Computed values

At the hybrid DFT (HSE06) level, trigonal Al₃InSb₃As (P3m1, #156) (ε_biax = +1% in the (112̄0) plane) shows a volume of 29.4 Å³/atom.
At the DFT (LDA) level, tetragonal Cu₂Pd₅Cr (I4/mmm, #139) (remark: not the ground state; doubtful: it includes the strain energy of another functional's geometry) shows an energy of formation of -0.02 eV/atom.
At the DFT-PBEsol level, orthorhombic Ba₄GeTeIBr (Imma, #74) (Imma chemical order, 100% hetero-pairs) shows a mean electron mass of 0.20 m_e.
At the MACE-MPA-0 (machine-learned potential) level, trigonal Hg₂CdMgS₄ (P3m1, #156) (remark: without LO-TO splitting) shows a top optical phonon of 329 cm-1.